With DFT-r2SCAN, we obtain for CaHfO (#8) an E_form of -2.10 eV per atom.
With DFT-r2SCAN, we obtain for Mn4AlGe (Amm2) a maximum local magnetic moment of 3.69 μB, a net magnetization of 0.85 T, an absolute value of the spin polarization at E_F of 0.00 % and an energy by which FM order is favored over the best competing order of -123 meV per magnetic atom.
With r2SCAN+U, we obtain for Cr2OsO6 (#136) an E_form of -1.88 eV per atom.
With DFT-r2SCAN, we obtain for GdCu3O3 (#81) a mass density of 6.78 g/cm3, a ΔE vs. competing phases of 72 meV atom⁻¹ and a cohesive energy of 5.05 eV per atom.